DFT results

Q: What does SevenNet-0 (machine-learned potential) give for the (110) surface of InAl5 (space group P4/mmm) (8.3 Å film)?
A: The E_surf is 0.49 J/m2.

Task: estimate the HSE06 result for the (110) facet of cubic Mg2AuAg intermetallic (space group #225) (9.2 Å thick film) (remark: doubtful: it includes the strain energy of another functional's geometry).
Answer: E_surf 0.92 J/m2

Task: estimate the PBEsol result for the (11-20) surface of BaBePH (space group P3m1) (17.9 Å film).
Answer: E_surf 0.65 J/m2

Task: estimate the LDA result for the monoclinic platinum gallium sulfide PtGaS(100) surface (space group #4) (11.0 Å thick film) (remark: doubtful: it includes the strain energy of another functional's geometry).
Answer: E_surf 0.80 J/m2

Q: What does HSE12s give for the hexagonal palladium nickel germanide PdNiGe(10-10) surface (space group #189) (16.1 Å thick film) (remark: doubtful: it includes the strain energy of another functional's geometry)?
A: The E_surf is 1.61 J/m2.

Q: What does HSE06 give for the (101) facet of tetragonal Zr4NiCu intermetallic (space group #124) (8.0 Å thick film) (remark: doubtful: it includes the strain energy of another functional's geometry)?
A: The E_surf is 1.77 J/m2.

Task: estimate the rev-vdW-DF2 result for the trigonal scandium hafnium nitride ScHf2N3(10-10) surface (space group #164) (11.0 Å thick film) (remark: doubtful: it includes the strain energy of another functional's geometry).
Answer: E_surf 3.35 J/m2

Q: What does HSE06 give for the MoSi2-type Al2Os(001) surface (8.3 Å thick film) (remark: doubtful: it includes the strain energy of another functional's geometry)?
A: The E_surf is 2.22 J/m2.

Q: What does r2SCAN give for the (11-20) surface of TiHf2NbC4 (space group R3m) (4.8 Å film)?
A: The E_surf is 3.79 J/m2.

Q: What does HSE06 give for the (001) facet of orthorhombic CrIr3 intermetallic (space group #59) (9.3 Å thick film) (remark: doubtful: it includes the strain energy of another functional's geometry)?
A: The E_surf is 3.18 J/m2.

Q: What does LDA give for the monoclinic Sn3AsTe2(001) surface (space group #12) (13.1 Å thick film) (remark: doubtful: it includes the strain energy of another functional's geometry)?
A: The E_surf is 0.42 J/m2.

Task: estimate the HSE06 result for the (001) surface of Ag8Cu (space group P-1) (12.2 Å film) (remark: doubtful: it includes the strain energy of another functional's geometry).
Answer: E_surf 0.92 J/m2

Task: estimate the PBEsol result for the (100) surface of MnAu6Ag2 (space group C2/m) (8.6 Å film).
Answer: E_surf 1.26 J/m2

Q: What does HSE06 give for the (110) surface of CaAg2TeSe4 (space group Imma) (11.3 Å film) (remark: doubtful: it includes the strain energy of another functional's geometry)?
A: The E_surf is 0.17 J/m2.

Q: What does r2SCAN give for the (010) surface of In4Sn5 (space group C2/m) (4.8 Å film)?
A: The E_surf is 0.32 J/m2.

Q: What does r2SCAN give for the (001) facet of orthorhombic ScHfAg intermetallic (space group #62) (12.1 Å thick film)?
A: The E_surf is 2.18 J/m2.

Q: What does HSE06 give for the orthorhombic Sr2OTe(100) surface (space group #63) (10.6 Å thick film)?
A: The E_surf is 0.67 J/m2.

Task: estimate the r2SCAN result for the (001) facet of orthorhombic ScHfNi intermetallic (space group #62) (3.8 Å thick film).
Answer: E_surf 1.68 J/m2

Q: What does r2SCAN give for the (100) facet of tetragonal Mn4RhCo3 intermetallic (space group #139) (10.1 Å thick film)?
A: The E_surf is 2.24 J/m2.

Q: What does r2SCAN give for the tetragonal SnCd2GeAs4(100) surface (space group #121) (14.7 Å thick film)?
A: The E_surf is 0.68 J/m2.

Task: estimate the PET-OMat-S (machine-learned potential) result for the triclinic KHSe3(001) surface (space group #2) (12.6 Å thick film).
Answer: E_surf 0.11 J/m2

Q: What does HSE06 give for the (10-10) facet of trigonal ScRu3Sn2 intermetallic (space group #164) (3.9 Å thick film) (remark: doubtful: it includes the strain energy of another functional's geometry)?
A: The E_surf is 2.21 J/m2.

Q: What does r2SCAN give for the (11-20) surface of SrCu2Sn (space group R-3m) (8.9 Å film)?
A: The E_surf is 0.89 J/m2.

Task: estimate the PBEsol result for the (110) facet of orthorhombic Mg4La2NiAu intermetallic (space group #38) (9.7 Å thick film).
Answer: E_surf 1.20 J/m2

Task: estimate the SevenNet-0 (machine-learned potential) result for the monoclinic Sc6GeS5(010) surface (space group #12) (16.5 Å thick film).
Answer: E_surf 0.95 J/m2

Q: What does PBEsol give for the (101) facet of tetragonal V8Au intermetallic (space group #139) (8.7 Å thick film)?
A: The E_surf is 2.78 J/m2.

Task: estimate the r2SCAN result for the trigonal sodium lithium tantalum sulfide NaLiTa2S4(10-10) surface (space group #164) (11.6 Å thick film).
Answer: E_surf 1.44 J/m2

Task: estimate the PBEsol result for the (001) surface of SiN2 (space group Pa-3) (6.7 Å film).
Answer: E_surf 2.55 J/m2

Q: What does PET-OMat-S (machine-learned potential) give for the (100) facet of tetragonal SrAu5Ga intermetallic (space group #119) (10.7 Å thick film)?
A: The E_surf is 0.71 J/m2.

Task: estimate the rev-vdW-DF2 result for the (10-11) facet of hexagonal TiAg2 intermetallic (space group #191) (11.1 Å thick film) (remark: doubtful: it includes the strain energy of another functional's geometry).
Answer: E_surf 1.41 J/m2

Q: What does r2SCAN give for the orthorhombic Al4GaPAs4(010) surface (space group #44) (10.0 Å thick film)?
A: The E_surf is 0.88 J/m2.

Task: estimate the LDA result for the (11-20) facet of trigonal NiPt intermetallic (space group #156) (6.7 Å thick film) (remark: doubtful: it includes the strain energy of another functional's geometry).
Answer: E_surf 2.78 J/m2